Calculated properties

Calculations on an N atom (in C10H25HfN2O; bonded to 2 C and Hf; one of 2 alike) of the adsorbed product of the step O-Hf(NEtMe)3* + tBuOH → O-Hf(NEtMe)2(OtBu)* + HNEtMe (earlier: Hf(NEtMe)4 binds at O-H and loses NEtMe as HNEtMe) on SiO2(101) (α-cristobalite, single SiOH: 4.9 nm⁻²) (surface coverage 0.61 nm⁻²) with HSE06 ΔSCF on r²SCAN+rVV10 geometries (remark: not checked against measurements; the product may have lower forms) yield a binding-energy offset of the N 1s photoemission line from that of N bonded to one Hf and 2 C in Hf(NMeEt)4 gas of -0.14 eV.